Simulation summary

Q: What does DD-r2SCANH give for orthorhombic Cd3Zn2SSe4 in Imm2?
A: The calculated minimum direct band gap is 2.147 eV.

Task: estimate the MACE-MPA-0+D3(BJ) (machine-learned potential) result for TiS2 in P42/nmc.
Answer: single-crystal elastic constant C44 7.24 GPa and ν (Hill average) 0.330

Task: estimate the BEEF-vdW result for orthorhombic TiHfGe2O8 in Imm2 (+0.75% biaxial strain in the (001) plane).
Answer: mean atomic volume 11 Å3/atom

Q: What does GGA-PBEsol give for cubic FeCrV2 in Fm-3m (+4.5% shear strain between [110] and [001])?
A: The average DOS within approximately ±0.2 eV of the Fermi level is 0.475 states/eV per atom, the average Fermi velocity is 2.734 10⁵ m/s, the energy relative to the unstrained structure is 5.908 meV/atom and the σ_shear is 3.718 GPa.

Q: What does GGA-PBEsol give for mu-Nb6Co7 in R-3m (+1% uniaxial strain along [0001]) (remark: doubtful)?
A: The total magnetic moment per atom is 0.0 Bohr magnetons per atom.

Q: What does TASK give for rhombohedral NbAg3Se3Te in R3m?
A: The optical transition energy (median) is 5.011 eV.

Task: estimate the GGA-PBEsol result for TiNi2Pt in P4/mmm.
Answer: mean atomic volume 13 Å3/atom

Q: What does GGA-PBEsol give for scheelite-type WBaO4?
A: The calculated VBM–CBM gap is 4.6 eV.